Computed values

With PET-OMAD-S (machine-learned potential), we obtain for Ca$_{2}$Rh$_{2}$SnSiN$_{2}$ (No. 11) a θ$_{D}$ from the mean sound velocity of 321.6 K.
With r²SCAN, we obtain for Li$_{2}$In$_{4}$Bi$_{2}$Se$_{3}$S (No. 5) a θ$_{D}$ from the mean sound velocity of 181.5 K.